- PtSi4P4 in P1, As_{P} center (site 3 of 4), doped with 25% arsenic: r2SCAN lattice constant a 5.127 Å, lattice constant b 6.040 Å, lattice constant c 6.195 Å, mean distance from the doped site to its 4 nearest neighbours 2.433 Å, change in volume per atom 3.161 %
- (1 1 0) Ta2AuAl surface in P4mm, thickness t = 4.0 Å: HSE06 (remark: doubtful: it includes the strain energy of another functional's geometry) surface energy 2.00 J/m²
- Sr3In7Ga4 in P-1, neutral V_{In} center (4-fold site), 28-atom cell, chemical potentials of the pure elements: PBEsol formation energy 0.66 eV
- Pb2SnS3 in Pmmn, (010) surface, 18.6 Å film: BLYP electron affinity 2.87 eV
- Ag3BiSe4 in C2/m: r2SCAN density of states within about 0.4 eV of the Fermi level 0.390 states/eV per atom
- Y5NiSe4 in I4/m: HSE06 density of states within about 0.2 eV of the Fermi level 0.555 states/eV per atom
- Cd2Hg2S3Se in Pm, Te_{S} center (site 1 of 3), sublattice concentration 1/12: r2SCAN computed widest gap near the Fermi level 0.371 eV, computed gap between filled and empty levels 0.371 eV
- Hg2Zn2SeTe3 in P3m1, (11-20) surface, 4.4 Å film: r2SCAN computed band gap 2.23 eV
- Li2BaCd2Ge2 in R-3m: TM (remark: doubtful: it includes the strain energy of another functional's geometry) formation energy -0.41 eV per atom
- BaMg2AgSi in I4mm, (100) surface, 6.8 Å film: LDA (remark: doubtful: it includes the strain energy of another functional's geometry) surface energy 0.95 J/m²
- (0 0 1) Pu2Pt surface in Pnma, thickness t = 4.6 Å: PBEsol+SOC net magnetic moment 3.49 μB per atom
- MgHg2Zn3Te6 in Cm: SevenNet-0 (machine-learned potential) formation energy -0.45 eV per atom